compound	case	theory	remark	stable charge with the Fermi level at the VBM of amorphous InGa3Zn2O8 [e]	stable charge with the Fermi level at the CBM of amorphous InGa3Zn2O8 [e]
O_i near the a-Al2O3/a-InGa3Zn2O8 interface	in a-InGa3Zn2O8, 0.8 Å from interface 1, nearest neighbours 1 O + 1 Zn (q = +1) and 1 Al + 1 Ga + 1 Zn (q = -2)	r²SCAN	one site in one model; shallow levels aren't counted; includes a wider rearrangement of the stack; the defect moves or rebonds away from this site; its depth differs with its charge	1	-2